Calculated properties

At the HSE06 hybrid DFT level, Li2GaAlTe4 (I-4) shows a net spin moment of 0.0 μB/atom.

According to r2SCAN meta-GGA, Ni4Ga3Ge (R3) has a B_0 of 164 GPa.

Experimentally, Lu2SiO5 (monoclinic C, C2/c) has a thermal conductivity of 5.3 W/(m K) (single crystal). According to Boltzmann equation in r2SCAN, X1-Lu2SiO5 has a wave-like tunneling fraction of the lattice thermal conductivity at 300 K from the Boltzmann transport equation with r2SCAN of 10.93 %, a ratio of maximum to minimum directional lattice thermal conductivity at 300 K from the Boltzmann transport equation with the r2SCAN functional of 1.63, a smallest principal value of the lattice thermal conductivity tensor at 300 K from the Boltzmann transport equation with r²SCAN of 2.67 W m-1 K-1, a mean relative phonon linewidth at 300 K (BTE, r2SCAN) of 2.00 % and an orientationally averaged κ_lat at 300 K from r2SCAN of 3.6 W m-1 K-1.

According to r2SCAN meta-GGA, the AgZnInTe3(51-2) surface (Cm) has an E_surf of 0.3 J m-2.

According to r2SCAN meta-GGA, Cu6TaNbSe8 (P-4m2) (temperature: 300) has a maximum directional lattice thermal conductivity at 300 K from the Boltzmann transport equation with r2SCAN of 5.24 W m-1 K-1, a κ_L (avg., isotopically pure, 300 K, r2SCAN-BTE) of 5.21 W m-1 K-1, a 4-phonon to total scattering rate ratio for heat-carrying modes (phonon BTE, r2SCAN, 300 K) of 8.6 %, a Λ_50 at 300 K (phonon BTE, r2SCAN) of 150.0 nm, a BTE-calculated LTC along the a axis at 300 K using r2SCAN of 5.24 W m-1 K-1 and a lattice thermal conductivity along the b axis at 300 K (BTE, r2SCAN) of 5.24 W m-1 K-1.

At the r2SCAN+rVV10 level, the AgInSnS4(001) surface (Imma) shows an E_vac − E_VBM of 5.6 eV.

At the strained cells' levels (r2SCAN, without spin-orbit coupling) level, CdZn4Se5 (I-4m2) shows an electron DP constant of 5.9 eV.

According to r2SCAN+rVV10, tetragonal scheelite BiVO4 has a shear modulus of 50 GPa and a tensile modulus of 135 GPa.

According to r2SCAN meta-GGA, BaGeSi3O9 (P-6c2) has a BTE-calculated LTC along the a axis at 300 K using r2SCAN of 3.18 W m-1 K-1, a lattice thermal conductivity along the b axis at 300 K (BTE, r2SCAN) of 3.18 W m-1 K-1, a lattice thermal conductivity κ_L in the c direction at 300 K from the phonon BTE with the r2SCAN functional of 6.72 W m-1 K-1, a Λ_50 at 300 K (phonon BTE, r2SCAN) of 13.0 nm, a κ_L (avg., isotopically pure, 300 K, r2SCAN-BTE) of 4.45 W m-1 K-1 and a 4-phonon to total scattering rate ratio for heat-carrying modes (phonon BTE, r2SCAN, 300 K) of 7.0 %.

At the anisotropic Eliashberg theory in r2SCAN level, Pr2Cu2Sn3 (Cmcm) shows an anisotropic Eliashberg T_c (r2SCAN) of 0.0 K.

At the r2SCANh level, Cu2HgGeSeS3 (Cm) shows a ΔH_f of -0.4 eV per atom.

At the Boltzmann equation in r2SCAN level, Ba3CdO4 (R-3c) shows a mean relative phonon linewidth at 300 K (BTE, r2SCAN) of 15.59 %.